Calculated properties

With r2SCAN+rVV10, we obtain for the band of the Hf-O stretch of OH bonded to two Hf (mixed with the skeletal bend at Hf bonded to three Cl and three O; one mode per cell) at the reacting site before the step O-HfCl3* + H2O → O-HfCl2(OH)* + HCl (earlier: HfCl4 binds at O-H and loses Cl as HCl) on hydroxylated monoclinic HfO2(-111), with 2.3 terminal OH and 2.3 bridging OH per nm² (1.3 nm² cell) a mean length of the stretching bonds of 2.146 Å and a Cartesian force constant between the bond's two atoms (along the bond) of 6.4 eV/Å².
With rev-vdW-DF2, we obtain for the band of the symmetric C-H stretch of CH3 bonded to O (8 modes per cell) on α-cristobalite SiO2(101) surface with 4.9 OCH3/nm² (slab model with a cell area of 1.6 nm²) a mean length of the stretching bonds of 1.104 Å.
With rev-vdW-DF2, we obtain for the band of the antisymmetric N-H stretch of weakly hydrogen-bonded NH2 bonded to Si (5 modes per cell) at the reacting site before the step Mo(CO)6 → Mo(CO)5* + CO on β-Si3N4(0001) with 6.0 NH2/nm² and 6.0 NH/nm² (slab model with a cell area of 1.5 nm²) a mean length of the stretching bonds of 1.021 Å.
With rev-vdW-DF2, we obtain for the band of the symmetric C-H stretch of CH3 bonded to Si (3 modes per cell) at the reacting site after the step O-H* + SiMe3(NMe2) → O-SiMe3* + HNMe2 on hydroxylated alpha-Al2O3 (0001) carrying 15.3 × 10¹⁴ bridging OH/cm² (slab model with a cell area of 1.4 nm²) (remark: the product may have lower forms) a mean length of the stretching bonds of 1.104 Å.
With rev-vdW-DF2, we obtain for the band of the symmetric Si-H stretch of SiH3 bonded to Si (one mode per cell) at the reacting site after the step Si2H6(g) → Si2H5* + H* (at an adatom and the nearest rest atom (bare Si and bare Si)) on clean Si(111)-2×2 with adatoms (1.5 nm² cell) (remark: the product may have lower forms) a mean length of the stretching bonds of 1.499 Å.
With r2SCAN+rVV10, we obtain for the band of the Ga-O stretch of OH bonded to Ga (the highest in wavenumber of 3 such; 4 modes per cell) on hydroxylated β-Ga2O3(010) surface with 5.8 terminal and 5.8 bridging OH groups per nm² (slab model with a cell area of 1.4 nm²) a mean length of the stretching bonds of 1.808 Å.
With rev-vdW-DF2, we obtain for the band of the S-H stretch of SH bonded to Ge (4 modes per cell) on 2×1-reconstructed (100) face of germanium with each row consisting of identically oriented SH–Ge–Ge–H dimers (slab model with a cell area of 1.3 nm²) a mean length of the stretching bonds of 1.362 Å.
With rev-vdW-DF2, we obtain for the band of the antisymmetric N-H stretch of weakly hydrogen-bonded NH2 bonded to Al (6 modes per cell) at the reacting site before the step N-H* + MoO2Cl2 → N-MoO2Cl* + HCl on AlN(10-10) surface with each top-layer Al capped by one NH2 and each top-layer N by one H (slab model with a cell area of 0.9 nm²) a mean length of the stretching bonds of 1.023 Å.
Calculations on the band of the antisymmetric Si-H stretch of SiH2 bonded to two Si (one mode per cell) at the reacting site after the step Si2H6(g) → Si2H5* + H* (at the two atoms of one dimer (bare Si and bare Si)) on clean Si0.25Ge0.75(001)-2×1 (slab model with a cell area of 2.5 nm²) with rev-vdW-DF2 (remark: the product may have lower forms) yield a mean length of the stretching bonds of 1.501 Å.
With rev-vdW-DF2, we obtain for the band of the Ge-H stretch of GeH bonded to three Si (one mode per cell) at the reacting site before the step Si-H* + MoO2Cl2 → Si-MoO2Cl* + HCl on (2×1)-reconstructed Si0.5Ge0.5(100) surface with each dimer atom capped by a single H (slab model with a cell area of 1.2 nm²) (remark: one random arrangement of the alloy) a mean length of the stretching bonds of 1.554 Å.
With rev-vdW-DF2, we obtain for the band of the C-C stretch of CH bonded to two C and Ru (mixed with the bend of CH bonded to two C and Ru; the 4th highest in wavenumber of 4 such; one mode per cell) at the reacting site after the step aniline → NHPh* + H* (aniline dissociates at a bond to H) on uncovered (0001) face of ruthenium (slab model with a cell area of 1.0 nm²) (remark: the product may have lower forms) a mean length of the stretching bonds of 1.442 Å.
Calculations on the band of the O-H stretch of OH bonded to Zn (4 modes per cell) on hydroxylated (10-10) surface of wurtzite ZnO (3.0 terminal OH/nm², 3.0 bridging OH/nm², 3.0 H2O/nm²) (slab model with a cell area of 1.3 nm²) with GGA-PBEsol yield a mean length of the stretching bonds of 0.972 Å.